Simulation summary

YSc2Al2N5 in Immm, orthorhombic / PBEsol / a: 3.104 Å / unit cell dimension b: 4.514 Å / c: 15.56 Å / mass per unit volume: 4.611 g/cm3 / average nearest-neighbor distance ⟨dNN⟩: 2.133 Å
copper monoiodide (CuI), free-standing 2D crystal / LDA (VWN) (remark: doubtful) / harmonic mean of the directional hole effective masses: 0.742 m_0
pyrite-type RuS2 in Pa-3, -4.5% uniaxial strain along [111], other dimensions held / PBE / average nearest-neighbor distance ⟨dNN⟩: 2.221 Å / d_min(Ru–first shell): 2.308 Å / maximum first-shell Ru–neighbour separation r_max: 2.355 Å
InGaSSe, free-standing 2D crystal, +0.5% biaxial strain in its plane / PBE / calculated Eg (direct): 1.347 eV
HfWO4 in Pc, monoclinic, +3% uniaxial strain along [001] / PW91 / near-Fermi-level density of states (DOS, window half-width ≈ 0.4 eV): 0.357 states/eV per atom
Pb2AsI in Amm2, orthorhombic, at 3 GPa / LDA / V/N: 28.2 Å³/atom
ZrCo3B2 in P6/mmm, hexagonal, -1% uniaxial strain along [11-20] / r2SCAN (remark: without LO-TO splitting) / highest-frequency Γ mode without LO–TO splitting: 659 cm⁻¹
PtAu in P4/mmm, -1% biaxial strain in the (110) plane / PET-OMAD-S (machine-learned potential) (remark: without LO-TO splitting) / highest-frequency Γ mode without LO–TO splitting: 179 cm⁻¹
Al7As4Sb3 in R3m, rhombohedral, +1% biaxial strain in the (0001) plane, other dimensions held / LDA / harmonic mean of the directional hole effective masses: 0.263 m_0 / energy difference ΔE with respect to the unstrained lattice: 2.429 meV/atom / average in-plane stress (σxx + σyy)/2 (tensile > 0): 1.528 GPa
GeSn2S3Se3 in Cm, monoclinic, on the lattice of ZrSn2S3Se3 / r²SCAN+rVV10 / harmonic mean of the directional hole effective masses: 1.249 m_0
Zr4VC5 in R-3m, rhombohedral, -0.75% biaxial strain in the (0001) plane / PET-MAD-S 1.6 (machine-learned potential) / energy difference ΔE with respect to the unstrained lattice: 2.102 meV/atom / average in-plane stress (σxx + σyy)/2 (tensile > 0): -3.677 GPa
GeSi3 in P3m1, trigonal, +1.2% biaxial strain in the (0001) plane / GFN1-xTB (tight binding) / harmonic mean of the directional hole effective masses: 0.308 m_0 / energy difference ΔE with respect to the unstrained lattice: 3.435 meV/atom / average in-plane stress (σxx + σyy)/2 (tensile > 0): 1.999 GPa